Computed values

trigonal HfLaO6Sb [P312] by phonons at Γ and the response to a field (r²SCAN) → AMSET input static dielectric constant ε_0 16.7, effective energy of the polar optical phonons 57 meV
trigonal As2Mg2Zn [P3m1] by phonons at Γ and the response to a field (r²SCAN+rVV10) → AMSET input static dielectric constant ε_0 24.7, effective energy of the polar optical phonons 30 meV
orthorhombic GeMg2N4Sn [Pmn21] by phonons at Γ and the response to a field (r²SCAN) → AMSET input static dielectric constant ε_0 9.2, effective energy of the polar optical phonons 83 meV
tetragonal BaSSe2 [P-421m] by phonons at Γ and the response to a field (r²SCAN) → AMSET input static dielectric constant ε_0 12.8, effective energy of the polar optical phonons 16 meV
hexagonal GaInO5Zn2 [P63/mmc] by phonons at Γ and the response to a field (r²SCAN) → AMSET input static dielectric constant ε_0 10.3, effective energy of the polar optical phonons 65 meV
cubic CdMg3Se4 [P-43m] by phonons at Γ and the response to a field (r²SCAN+rVV10) → AMSET input static dielectric constant ε_0 7.3, effective energy of the polar optical phonons 34 meV
ε-InSe by phonons at Γ and the response to a field (r²SCAN+rVV10) → AMSET input static dielectric constant ε_0 9.7, effective energy of the polar optical phonons 26 meV
HgP2 [P63/mmc], temperature: 600, bands: hse06, carriers: holes, doping: 21 by phonons at Γ and the response to a field (r²SCAN+rVV10) → AMSET input static dielectric constant ε_0 19.7, effective energy of the polar optical phonons 5 meV